r²SCAN+rVV10 run on ZrTiB₄ (space group #191), (101̄2) facet finished: surface energy = 3.35 J/m2
r²SCAN run on BaGa₂O₄ (space group #59), (011) facet finished: surface energy = 0.82 J/m2
r²SCAN run on PbMg₈Be₇Te₁₆ (space group #82), (114) facet finished: surface energy = 0.30 J/m2
LDA run on Ti₅Rh₆Al (space group #71), (100) facet finished: surface energy = 2.46 J/m2
r²SCAN run on orthorhombic Cr₂B, (101) facet finished: surface energy = 3.19 J/m2
r²SCAN run on Zr₄Re₂N (space group #227), (210) facet finished: surface energy = 2.41 J/m2
r²SCAN run on MnSc₇In₈Se₁₆ (space group #12), (001) facet finished: surface energy = 0.12 J/m2
r²SCAN run on MgTa₂O₆ (space group #60), (010) facet finished: surface energy = 1.26 J/m2